Ba2AgCuS2F2 in P-4m2 / r2SCAN / me* 0.43 mₑ
Sc2Mn4Fe3C3 in C2/c / r2SCAN / bulk resistivity times mean free path along the axis where the product is largest 54.2 ×10⁻¹⁶ Ω m²
(H3O)Br·3H2O in P21 / r2SCAN+rVV10 / NN O–H separation 0.98 Å / NN H–Br separation 2.18 Å
Au2 Y1 Zn1 in Pnma, #62 / r2SCAN / R at λ = 450 nm 52 % / R at λ = 550 nm 56 % / R at λ = 633 nm 60 % / R at λ = 650 nm 62 %
RbBrO4 in Pnma / r2SCAN / conduction-band effective mass along b 0.78 mₑ / electron effective mass along c 0.83 mₑ / effective electron mass in the a direction 0.93 mₑ
Br2 Ca1 O1 in Cm, #8 / r2SCAN / volume 24.2 Å³/atom
Ga2 Na2 Te3 in C2/m, #12 / r2SCAN+rVV10 shifted to the HSE06 gap / calculated onset–gap separation (E_onset − E_gap) 0.22 eV / absorption threshold for vertical transitions at α = 10 μm⁻¹ 2.59 eV / direct contribution to the absorption coefficient at 589 nm 0.97 per μm / theoretical maximum power conversion efficiency of a 0.5 μm thick solar cell from direct absorption 19.1 %
TaNb12Al3 in Pmmm / r2SCAN / shear modulus G 58.9 GPa / Young's modulus of elasticity 158 GPa / Poisson's ratio ν 0.34 / calculated density 8.10 g cm⁻³ / bulk modulus 170 GPa / A^U 0.25
Cu2 Pd5 Sb1 in I4/mmm, #139 / r2SCAN / NN Pd–Cu separation 2.59 Å / shortest Pd–Pd distance 2.80 Å / NN Pd–Sb separation 2.80 Å
Cr1 Mg6 Mn1 O8 in P4/mmm, #123 / r2SCAN+U / d ln M/d ln V 0.01 / bulk modulus 165 GPa
La3 P2 in R3̄m, #166 / r2SCAN+rVV10 / EFG tensor eigenvalue Vzz for P 0.41 ×10²¹ V/m² / η of the EFG at P 0.00
Ba2 F1 N1 in Fd3̄m, #227 / r2SCAN / electron effective mass for density of states calculations 0.61 mₑ / effective DOS Nc (T = 300 K) 1.2e+19 per cm³ / E_CB2 − E_CB1 0.11 eV / mh 3.8 mₑ / valence-band density-of-states effective mass 6.6 mₑ / hole effective density of states (Nv) at room temperature 4.2e+20 per cm³
Bi4 Sc1 Y2 Zr1 in P2/m, #10 / r2SCAN+rVV10 / ε2^inter(0.5 eV) 8.5 / ε2^inter(0.75 eV) 10 / ε2^inter(1 eV) 11 / ε2^inter(1.25 eV) 11 / ε2^inter(1.5 eV) 13 / ε2^inter(2 eV) 17
Pt1 Rh1 Sn1 Ti1 in I4̄m2, #119 / r2SCAN / saturation magnetization 0.16 T / DOS spin polarization at EF 24 %
C₁₆H₁₂K₂O₆ in P2₁/c, #14 / r2SCAN+rVV10 / energy above the convex hull 178 meV atom⁻¹ / cohesive energy 5.21 eV/atom / calculated density 1.67 g cm⁻³
O8 Rb1 Ti4 in Cm, #8 / r2SCAN+U / electron effective mass for density of states calculations 8.4 mₑ / effective DOS Nc (T = 300 K) 6.2e+20 per cm³ / ΔE to next CB (same spin) 0.05 eV / mh 9.3 mₑ / valence-band density-of-states effective mass 8.0 mₑ / hole effective density of states (Nv) at room temperature 5.7e+20 per cm³
As1 Ba2 Mg1 P1 in Cmc2₁, #36 / r2SCAN+rVV10 / NN Mg–As separation 2.69 Å / NN Mg–P separation 2.75 Å / NN Ba–As separation 3.17 Å
HfCuAl in Imm2 / r2SCAN / ε2^inter(0.5 eV) 30 / ε2^inter(0.75 eV) 30 / ε2^inter(1 eV) 35 / ε2^inter(1.25 eV) 27 / ε2^inter(1.5 eV) 18 / ε2^inter(2 eV) 14
AgAu7Ga2Sb2 in I4/mmm / r2SCAN / bulk resistivity times mean free path along the axis where the product is largest 44.0 ×10⁻¹⁶ Ω m²
Cl8 H2 Rb1 Ta1 in P1̄, #2 / r2SCAN+rVV10 / energy above the convex hull 27 meV atom⁻¹ / cohesive energy 3.47 eV/atom / calculated density 2.95 g cm⁻³ / ΔEf with SOC -1.445 eV/atom
Ga4 Hf2 V3 in P2₁/c, #14 / r2SCAN / partial DOS of Hf 5d states at EF per eV and Hf atom 0.39 / partial DOS of V 3d states at EF per eV and V atom 0.49 / partial DOS of Ga 4s states at EF per eV and Ga atom 0.006 / partial DOS of Ga 4p states at EF per eV and Ga atom 0.094
Au3 Ba2 Bi1 Sn4 in P4̄m2, #115 / r2SCAN / elastic stiffness constant C11 74.6 GPa / elastic stiffness constant C12 49.6 GPa / elastic stiffness constant C13 50.2 GPa / elastic stiffness constant C33 85.7 GPa / elastic stiffness constant C66 18.5 GPa
Ir1 Nb1 Ti2 in Fm3̄m, #225 / r2SCAN / average QTAIM charge of Ti 1.24 e / average QTAIM charge of Nb 0.05 e / average QTAIM charge of Ir -2.53 e
ordered Cs₀.₅K₀.₅SbO₂ in C2, #5 / r2SCAN / mh* (6° from c) 1.3 mₑ / effective mass of holes at 6° to the bc-plane normal 14 mₑ / hole effective mass along the b axis 14 mₑ